Calculated properties

crystal & space group & system & functional & remark & result & measured \\
\hline
GaAl3As3Sb & Cm & (010) slab, 6.1 Å film & PBE+D3(BJ) & - & electron affinity χ 5.03 eV & - \\
GeSb2Te4 & R-3m & neutral Sb vacancy, 28-atom cell & DFT-r2SCAN & - & mean density of states in a window of roughly ±0.4 eV centred on E_F 0.477 states/eV per atom & - \\
rock-salt PbSe & - & (001) slab, 12.5 Å film & DFT (LDA) & - & electron affinity χ 3.85 eV & PbSe (Fm-3m): electron affinity = 4.2 eV \\
rock-salt NbC & Fm-3m & Cl substituting for C, 12.5% Cl & DFT-r2SCAN & - & unit-cell edge length a 4.574 Å; ⟨d_NN⟩ (dopant site, 6-fold coordination) 2.493 Å; ΔV/V (per-atom volumes) 6.364 % & - \\
AgAl3 & P-6m2 & (11-20) surface, 10.1 Å film & DFT-PBEsol & - & mean density of states in a window of roughly ±0.2 eV centred on E_F 0.435 states/eV per atom & - \\
cadmium zinc telluride Cd4ZnTe5 & Imm2 & - & bond-order (force field) & without LO-TO splitting & top zone-centre optical mode 230 cm⁻¹ & - \\
magnesium tin oxide MgSnO3 & C2/m & - & SevenNet-0 (machine-learned potential) & - & enthalpy of formation -2.06 eV/atom & - \\
magnesium zinc oxide Mg3ZnO4 & I4/mmm & (100) slab, 10.7 Å film & DFT-PBE & - & nearest-neighbor distance averaged over all atoms 2.116 Å; extent of the slab's atomic coordinates along the surface normal 8.676 Å; shortest interatomic distance 2.092 Å & - \\